With GGA-PBEsol, we obtain for Co4PtNi3 in C2/m (-2.25% biaxial strain in the (100) plane, other dimensions held) an average nearest-neighbor distance of 2.418 Å, a shortest bond length from Pt to its first coordination sphere of 2.442 Å and a longest Pt bond length in the first coordination shell of 2.550 Å.

Calculations on Pb₃Cd₂S₅ in R3m, No. 160 (same cell size and shape as Pb₃Zn₂S₅) with r²SCAN+rVV10 yield an average nearest-neighbor distance of 2.578 Å and an average of the 4 shortest interatomic distances from the Cd site of 2.503 Å.

Calculations on Sc4AuAg2Cd in R-3m (+3% uniaxial strain along [0001], other dimensions held) with r²SCAN yield an average nearest-neighbor distance of 2.927 Å, a shortest bond length from Cd to its first coordination sphere of 3.032 Å and a longest Cd bond length in the first coordination shell of 3.360 Å.

With GGA-PBEsol, we obtain for CdGaAlSe2TeS in P1 (on the lattice of MgGaAlSe2TeS) an average nearest-neighbor distance of 2.408 Å and an average of the 4 shortest interatomic distances from the Cd site of 2.656 Å.

With r²SCAN, we obtain for ScPd₂Ga₄ in R3̄m, No. 166 (under uniaxial strain of +2% in the [112̄0] direction, other dimensions fixed) an average nearest-neighbor distance of 2.595 Å, a shortest bond length from Ga to its first coordination sphere of 2.555 Å and a longest Ga bond length in the first coordination shell of 3.014 Å.

With rev-vdW-DF2, we obtain for Co₂Se in Cmcm, No. 63 (same cell size and shape as Co₂Te) an average nearest-neighbor distance of 2.365 Å and an average of the 4 shortest interatomic distances from the Se site of 2.368 Å.

With r²SCAN, we obtain for ZnRhTe in F4̄3m, No. 216 (ε_biax = +2.4% in the (110) plane, all other strains zero) an average nearest-neighbor distance of 2.688 Å, a shortest bond length from Rh to its first coordination sphere of 2.687 Å and a longest Rh bond length in the first coordination shell of 2.706 Å.

Calculations on VNbFe₄ in F4̄3m, No. 216 (same cell size and shape as VReFe₄) with r²SCAN yield an average nearest-neighbor distance of 2.494 Å and an average of the 16 shortest interatomic distances from the Nb site of 2.804 Å.

With r²SCAN, we obtain for NbCo4Al3 in I4/mmm (+2% biaxial strain in the (001) plane, other dimensions held) an average nearest-neighbor distance of 2.528 Å, a shortest bond length from Nb to its first coordination sphere of 2.558 Å and a longest Nb bond length in the first coordination shell of 2.558 Å.

Calculations on Cr in Im-3m (+2.25% shear strain between [001] and [110]) with r²SCAN yield an average nearest-neighbor distance of 2.416 Å, a shortest bond length from Cr to its first coordination sphere of 2.416 Å and a longest Cr bond length in the first coordination shell of 2.468 Å.

With r²SCAN, we obtain for Pt₃AuCd₄ in P4/mmm, No. 123 (same cell size and shape as Pt₃AuZn₄) an average nearest-neighbor distance of 2.685 Å and an average of the 12 shortest interatomic distances from the Cd site of 2.752 Å.

With GGA-PBEsol, we obtain for D019 Ni₃In (ε_biax = +4.5% in the (0001) plane, all other strains zero) an average nearest-neighbor distance of 2.563 Å, a shortest bond length from Ni to its first coordination sphere of 2.516 Å and a longest Ni bond length in the first coordination shell of 2.987 Å.

Calculations on Ti₄AuC₂As in P6̄m2, No. 187 (under uniaxial strain of +4.5% in the [112̄0] direction, other dimensions fixed) with r²SCAN yield an average nearest-neighbor distance of 2.291 Å, a shortest bond length from C to its first coordination sphere of 2.134 Å and a longest C bond length in the first coordination shell of 2.203 Å.

Calculations on Li₂O in Pnma, No. 62 (ε_biax = +3% in the (100) plane, all other strains zero) with HSE yield an average nearest-neighbor distance of 1.938 Å, a shortest bond length from Li to its first coordination sphere of 1.932 Å and a longest Li bond length in the first coordination shell of 2.043 Å.

With r²SCAN, we obtain for Bi₂PbO₅ in Cmc2₁, No. 36 (same cell size and shape as Bi₂GeO₅) an average nearest-neighbor distance of 2.116 Å and an average of the 4 shortest interatomic distances from the Pb site of 2.072 Å.

Calculations on α-Bi₂SeO₅ ([001], [100] shear strain component = +5.4%) with r²SCAN+D3(BJ) yield an average nearest-neighbor distance of 1.928 Å, a shortest bond length from O to its first coordination sphere of 1.695 Å and a longest O bond length in the first coordination shell of 2.455 Å.